Calculated properties

HSE06 run on monoclinic Pd5Sb2Se2 (#12) finished: calculated band gap = 0.0 eV
HSE06 run on monoclinic Sr3Pa2MgP6 (#12) finished: calculated band gap = 1.4 eV
HSE06 run on C8H8INO4S (P-1) finished: calculated band gap = 4.5 eV
HSE06 run on monoclinic Na2UN3 (#12) finished: calculated band gap = 1.0 eV
r2SCAN run on orthorhombic ordered Ba0.5Sr0.5Ag2 (#71) finished: calculated band gap = 0.0 eV
HSE06 run on triclinic ZnIn2SnCl6 (#1) finished: calculated band gap = 3.1 eV
HSE06 run on tetragonal NiAlAtO6 (#102) finished: calculated band gap = 1.0 eV
r²SCAN+rVV10 run on SrPdNpSe3 (P21/m) finished: calculated band gap = 0.0 eV
HSE06 run on C11H17N5O (P-1) finished: calculated band gap = 6.2 eV
HSE06 run on AcCdSbO (P4/nmm) finished: calculated band gap = 1.2 eV
HSE06 run on cubic Fr2MnBr6 (#225) finished: calculated band gap = 1.3 eV
HSE06 run on SrBi2Se4 (Cmcm) finished: calculated band gap = 1.2 eV